formula, symmetry, method, electronic permittivity by r2SCAN
cubic Tl₃NbSe₄, I-43m, r2SCAN meta-GGA, 7.67
pyrite-type GeN2, Pa-3, r2SCAN meta-GGA, 6.65
orthorhombic Na₃PO₄, Pmn2₁, r2SCAN meta-GGA, 2.17
Ca3Nb6O11, P-3m1, r2SCAN meta-GGA, 6.70